Calculated properties

At the r2SCAN+rVV10 level, a free-standing (211) film of 5 cation layers cut from antipolar orthorhombic (Pbca) Hf0.5Zr0.5O2 (indexed on a 10.0 × 5.2 × 5.1 Å cell, Hf and Zr in alternate planes, bare) (remark: not checked against measurements) shows a mean M–(μ_2-O) bond distance on the face with the higher vacuum energy level of 1.99 Å, a mean atoms-in-molecules (AIM) charge per O atom bonded to 2 cations at the face whose vacuum level lies higher of -1.25 e, a mean M–(μ_3-O) bond distance on the face with the higher vacuum energy level of 2.16 Å, a mean atoms-in-molecules (AIM) charge per O atom bonded to 3 cations at the face whose vacuum level lies higher of -1.34 e, a mean M–(μ_4-O) bond distance on the face with the higher vacuum energy level of 2.18 Å and a mean atoms-in-molecules (AIM) charge per O atom bonded to 4 cations at the face whose vacuum level lies higher of -1.34 e.
According to r2SCAN+rVV10, a free-standing (110) film of 7 cation layers cut from tetragonal (P42/nmc) HfO2 (indexed on a 3.6 × 3.6 × 5.2 Å cell, bare, held to its symmetry) (remark: not checked against measurements; keeps its phase only while its symmetry is held) has an avg. bond length of surface O (CN = 2) of 2.03 Å, an average net atomic charge (Bader) of surface oxygen with 2 cation neighbors of -1.26 e, an avg. bond length of surface O (CN = 4) of 2.24 Å and an average net atomic charge (Bader) of surface oxygen with 4 cation neighbors of -1.33 e.
At the r2SCAN+rVV10 level, an unsupported 6-cation-layer ZrO$_{2}$ (001) slab cleaved from the monoclinic P21/c phase (ε$_{∥}$ = +1.5% (biaxial), no surface passivation) (remark: not checked against measurements) shows an avg. bond length of surface O (CN = 2) of 2.05 Å, an average net atomic charge (Bader) of surface oxygen with 2 cation neighbors of -1.28 e, an avg. bond length of surface O (CN = 3) of 2.07 Å, an average net atomic charge (Bader) of surface oxygen with 3 cation neighbors of -1.29 e, an avg. bond length of surface O (CN = 4) of 2.28 Å and an average net atomic charge (Bader) of surface oxygen with 4 cation neighbors of -1.38 e.